Task: estimate the LDA result for KScTe4 (space group P4/nbm).
Answer: ΔE$_{f}$ -0.87 eV atom⁻¹

Task: estimate the r2SCAN result for TaRuSi (space group P2$_{1}$/m).
Answer: ΔE$_{f}$ -0.68 eV atom⁻¹

Q: What does LDA give for Na$_{2}$TiTeO$_{6}$ (space group R3) (remark: doubtful: it includes the strain energy of another functional's geometry)?
A: The ΔE$_{f}$ is -2.27 eV atom⁻¹.

Task: estimate the r2SCAN result for Zn7S3Te3Se (space group Cm).
Answer: ΔE$_{f}$ -0.74 eV atom⁻¹

Task: estimate the PBEsol result for Zn$_{2}$Sn$_{2}$SiGeO$_{10}$ (space group C2).
Answer: ΔE$_{f}$ -1.87 eV atom⁻¹

Q: What does PBEsol give for SrPd$_{3}$CuAg (space group P6$_{3}$/mmc)?
A: The ΔE$_{f}$ is -0.31 eV atom⁻¹.

Q: What does PBEsol give for BaMg5Pt2 (space group Immm)?
A: The ΔE$_{f}$ is -0.54 eV atom⁻¹.

Task: estimate the r2SCAN result for Y$_{5}$InTe$_{4}$ (space group I4/m).
Answer: ΔE$_{f}$ -1.41 eV atom⁻¹

Task: estimate the PET-OMat-S (machine-learned potential) result for In$_{3}$Al$_{3}$N$_{5}$As (space group Cm).
Answer: ΔE$_{f}$ -0.35 eV atom⁻¹

Task: estimate the r2SCAN result for V4SnC2Se (space group P-6m2).
Answer: ΔE$_{f}$ -0.55 eV atom⁻¹

Q: What does PBEsol give for Cs$_{2}$MgBr$_{4}$ (space group I4/mmm)?
A: The ΔE$_{f}$ is -1.83 eV atom⁻¹.

Task: estimate the r²SCAN+D3(BJ) result for NbMn$_{2}$S$_{6}$ (space group C2/m).
Answer: ΔE$_{f}$ -0.99 eV atom⁻¹